First-principles data

formula & symmetry & case & method & remark & result \\
\hline
FeVS$_{2}$Te$_{2}$ & Cm & atomically thin sheet, 2 layers & PBE+D3(BJ) & - & near-Fermi-level density of states (DOS, window half-width ≈ 0.2 eV) 0.425 states/eV per atom; spin polarization near E$_{F}$ 0.77 %; highest spin magnetic moment among all atomic sites 1.860 μB \\
TiMoN(100) slab & I$\bar{4}$m2 & 4.2 Å film & DFT-PBE & - & specific surface energy 1.72 J/m2 \\
TiSi(010) slab & Cmmm & 8.4 Å film & DFT-PBE & - & WF 3.60 eV \\
MgZnAl$_{4}$O$_{8}$ & F$\bar{4}$3m & neutral H at an interstitial site, 28-atom cell, from the pure elements & DFT-PBE & - & E$_{form}$ 3.07 eV \\
TiTaRu$_{2}$(110) slab & P4/mmm & 4.4 Å film & DFT-PBEsol & doubtful: it includes the strain energy of another functional's geometry & specific surface energy 2.45 J/m2 \\
TeSe$_{5}$ & P1 & neutral Se vacancy (site 2 of 5), 30-atom cell, Te-rich & DFT-PBE & doubtful: it includes the strain energy of another functional's geometry & E$_{form}$ 0.62 eV \\
InGa2N3 & P3m1 & neutral Ga vacancy (site 4 of 4), 36-atom cell & DFT-PBE & - & mean radial displacement of the defect's first coordination shell (positive outward) 0.328 Å; maximum displacement of a host atom from its unrelaxed position 0.359 Å \\
TaNbAsP(010) slab & Imm2 & 3.4 Å film & DFT-PBE & - & average nearest-neighbour interatomic distance 2.458 Å; height difference between the highest and lowest nuclei in the film 4.782 Å; shortest interatomic distance 2.417 Å \\
delta′-NbN & P63/mmc & (10-10) surface, 5.2 Å film & PET-OMat-S (machine-learned potential) & - & specific surface energy 1.64 J/m2 \\
SrAg2 & Imma & (110) surface, 10.3 Å film & AM05 & - & theoretical bandgap energy 0.00 eV \\
TaNbC$_{2}$(11$\bar{2}$0) slab & P$\bar{6}$m2 & 9.2 Å film & DFT-PBE & - & theoretical bandgap energy 0.00 eV \\
K5RbCl6 & C2/m, #12 & - & DFT-PBEsol & - & lattice parameter a 7.684 Å; unit cell dimension b 13.31 Å; c 7.682 Å; mass density 2.214 g/cm3; average nearest-neighbour interatomic distance 3.096 Å; interaxial angle β in the conventional cell 109.5 ° \\
SnSi$_{2}$CGe$_{2}$ & P3m1 & - & PET-MAD-S 1.6 (machine-learned potential) & - & elastic constant C$_{44}$ 47.06 GPa; Poisson's ratio ν$_{H}$ in the Hill approximation 0.239; empirically estimated Vickers hardness 8.235 GPa; polycrystalline longitudinal elastic wave velocity v$_{l}$ 5.802 km s⁻¹; polycrystalline shear wave velocity 3.396 km s⁻¹; Debye temperature from elastic constants 416.9 K \\
CsCrCl$_{3}$(100) slab & C2/m & 18.6 Å film & DFT-r2SCAN & not the ground state & theoretical bandgap energy 0.81 eV \\
GeSiO$_{4}$(100) slab & P$\bar{4}$2$_{1}$m & 4.4 Å film & DFT-PBE & - & specific surface energy 0.23 J/m2 \\
trigonal GeSb$_{4}$Te$_{7}$ & - & Pb-on-Sb substitution (site 1 of 2), 1 in 16 & rev-vdW-DF2 & - & ΔE$_{sub}$ -0.28 eV \\